RPBE//r2SCAN+rVV10 run on OH-terminated amorphous SiO₂ (4.1 OH nm⁻²), reaction O-H* + O-La(OH)2* → (O)2La(OH)* + H2O (condensation; following O-H* + LaCp3 → O-La(C5H5)2* + CpH and then O-La(C5H5)2* + H2O → O-La(C5H5)(OH)* + CpH and then O-La(C5H5)(OH)* + H2O → O-La(OH)2* + CpH; the grafted La is bonded to two O and three OH of the surface), slab area 1.45 nm² per cell (remark: not checked against measurements; one patch of a glass that a learned potential made; other bonds change too) finished: activation barrier (from the start of the path) = 0.08 eV, reverse barrier (from the adsorbed products) = 0.29 eV, overall barrier (largest rise from any state to a later one, desorption included) = 0.60 eV
RPBE//r2SCAN+rVV10 run on Br/Si(100)-(2×1) with Br-Si-Si-Br dimers, etch step (*Si)2SiBr2 + HCl(g) → (*Si)SiBr2Cl + *SiH (HCl breaking the Si-Si back bond; once the site has reacted with 1 Br2), supercell cross-section 1.18 nm² (remark: r2SCAN+rVV10 missed its lab check on barriers; a barrierless path may exist; a lower path may exist; includes the strain of a crowded layer; one ligand starts as a bridge to another atom) finished: activation barrier (from the adsorbed state) = 2.62 eV, transition-state energy (relative to the separated reactants) = 2.64 eV, reverse barrier = 1.61 eV
rev-vdW-DF2//r2SCAN+rVV10 run on Cl/Ge(001)-(2×1), Cl-covered everywhere but the reaction site, reaction Si3H8(g) → Si2H5* + SiH3* (dissociative adsorption) at the two atoms of one dimer (bare Ge and bare Ge), periodic surface cell, 2.56 nm² (remark: r2SCAN+rVV10 missed its lab check on barriers; one fragment hasn't reached its own site) finished: activation barrier (from the adsorbed state) = 0.50 eV, overall barrier (largest rise from any state to a later one) = 0.50 eV
r2SCAN+rVV10 run on otherwise clean AlN(10-10), reaction H* + H* → H2(g) (recombinative desorption) at two top atoms that face each other across a trough (Al-H and N-H), 1.23 nm² cell (remark: this method missed its lab check on barriers) finished: activation barrier = 1.13 eV, reverse barrier (from the adsorbed products) = 0.02 eV, overall barrier (largest rise from any state to a later one, desorption included) = 1.38 eV
RPBE//r2SCAN+rVV10 run on hydroxylated bixbyite In₂O₃(111), OH_br density = 3.4 nm⁻² (br = bridging), reaction O-H* + InMe2(OiPr) → O-InMe(OiPr)* + CH4 (first ligand exchange), periodic surface cell, 1.78 nm² (remark: r2SCAN+rVV10 missed its lab check on barriers) finished: activation barrier (from the adsorbed state) = 1.29 eV, transition-state energy (relative to the separated reactants) = 0.71 eV, reverse barrier (from the adsorbed products) = 1.44 eV
HSE06-D3(BJ)//r2SCAN+rVV10 run on clean InN (101̄0), reaction Al(CH3)3(g) → Al(CH3)2* + CH3* (dissociative adsorption; Al(CH3)2 goes to the N atom and CH3 to the In atom) at two top atoms that face each other across a trough (bare In and bare N), periodic surface cell, 1.61 nm² (remark: r2SCAN+rVV10 missed its lab check on barriers) finished: activation barrier (from the adsorbed state) = -0.01 eV, transition-state energy (relative to the separated reactants) = -2.67 eV, reverse barrier = 0.01 eV, overall barrier (largest rise from any state to a later one) = 0.00 eV
HSE06-D3(BJ)//r2SCAN+rVV10 run on hydroxylated m-ZrO₂(1̄11) surface with 2.3 nm⁻² terminal OH, 2.3 nm⁻² bridging OH and 2.3 nm⁻² H₂O, reaction O-H* + MoO2Cl2 → O-MoO2Cl* + HCl (first ligand exchange), slab area 1.33 nm² per cell (remark: r2SCAN+rVV10 missed its lab check on barriers; other bonds change too; the saddle covers only part of the step; the saddle may be that of another motion) finished: activation barrier (from the adsorbed state) = 0.69 eV, transition-state energy (relative to the separated reactants) = -1.57 eV, reverse barrier (from an intermediate) = 0.92 eV, overall barrier (largest rise from any state to a later one, desorption included) = 0.99 eV
ωB97M-V//r2SCAN+rVV10 run on adsorbate-free β-Si₃N₄(0001), reaction SiCl3* → SiCl2* + Cl* (further dissociation; following Si2Cl6 → SiCl3* + SiCl3*; the grafted Si is bonded to one N of the surface; SiCl3 = trichlorosilyl), periodic surface cell, 1.50 nm² (remark: not checked against measurements; the starting surface has a lower form) finished: activation barrier = 0.65 eV
rev-vdW-DF2 on r2SCAN+rVV10 geometries run on SnO₂ (amorphous), reaction Sn-O + H2O → Sn-OH + H-O of one molecule with one Sn-O bond, at the bond site of the lowest-energy saddle point identified (remark: barely checked against measurements; a learned potential made the glass; probably about 0.2 eV too low, to judge by coupled cluster on molecules; the search is unsure in glasses with a metal; the molecule may have easier ways to react; the attacked bond doesn't fully break) finished: activation barrier (from the molecule's lowest state beside the bond) = 0.02 eV
r2SCAN+rVV10 run on Ta(110) surface, no adsorbates or surface termination groups, reaction SiCl4 → SiCl3* + Cl* (dissociative adsorption), periodic surface cell, 1.23 nm² (remark: this method missed its lab check on barriers) finished: activation barrier (from the adsorbed state) = 0.11 eV, transition-state energy (relative to the separated reactants) = -0.40 eV, overall barrier (largest rise from any state to a later one) = 0.11 eV
ωB97M-V//r2SCAN+rVV10 run on clean AlSb (110), reaction AsH3(g) → AsH2* + H* (dissociative adsorption; AsH2 goes to the Al atom and H to the Sb atom) at two bonded surface atoms (bare Al and bare Sb), periodic surface cell, 1.61 nm² (remark: r2SCAN+rVV10 missed its lab check on barriers; a higher saddle may lie on the way) finished: activation barrier (from the adsorbed state) = 1.33 eV, transition-state energy (relative to the separated reactants) = 0.52 eV, reverse barrier = 0.89 eV
ωB97M-V//r2SCAN+rVV10 run on 3/4-ML Cl-covered GaN(0001) (ML = one Cl per top Ga), ligand transfer Cl* + Hacac → acac* + HCl, which hands acac to a top Ga atom (originally bonded to 3 N and 2 Cl), 1.05 nm^2 surface supercell (remark: r2SCAN+rVV10 missed its lab check on barriers; a higher saddle may lie on the way; other bonds change too; the polar slab has an unscreened field) finished: activation barrier (from the adsorbed state) = 0.70 eV, transition-state energy (relative to the separated reactants) = 0.20 eV, reverse barrier (from the adsorbed products) = 0.19 eV
r2SCAN+rVV10 run on LaF₃(0001) slab, ligand transfer F* + BBr3 → Br* + BFBr2, which hands Br to a top La atom (originally bonded to 9 F), 1.33 nm^2 surface supercell (remark: this method missed its lab check on barriers; a lower path may exist) finished: activation barrier (from the adsorbed state) = 0.66 eV, transition-state energy (relative to the separated reactants) = -0.79 eV, reverse barrier (from the adsorbed products) = 1.41 eV
ωB97M-V//r2SCAN+rVV10 run on hydroxylated w-ZnO(101̄0) (3.0 terminal OH, 3.0 bridging OH and 3.0 H₂O per nm²), reaction O-H* + GaMe3 → O-GaMe2* + CH4 (first ligand exchange), periodic surface cell, 1.34 nm² (remark: r2SCAN+rVV10 missed its lab check on barriers) finished: activation barrier (from the adsorbed state) = 0.85 eV, transition-state energy (relative to the separated reactants) = -0.16 eV, reverse barrier (from the adsorbed products) = 2.18 eV, overall barrier (largest rise from any state to a later one, desorption included) = 0.85 eV
RPBE//r2SCAN+rVV10 run on bare Nb(110), reaction NH3 → NH2* + H* (dissociative adsorption), 1.23 nm² cell (remark: r2SCAN+rVV10 missed its lab check on barriers) finished: activation barrier (from the adsorbed state) = 0.85 eV, transition-state energy (relative to the separated reactants) = 0.25 eV, reverse barrier = 1.82 eV
RPBE//r2SCAN+rVV10 run on fluorinated bixbyite Y2O3(111), with 3.1 F per nm², ligand transfer F* + TiCl4 → Cl* + TiFCl3, which hands Cl to a top Y atom (originally bonded to 3 O and 3 F), 1.94 nm² cell (remark: r2SCAN+rVV10 missed its lab check on barriers; the reagent may bind far more strongly at the surface's O; the saddle covers only part of the step) finished: activation barrier (from the adsorbed state) = 0.98 eV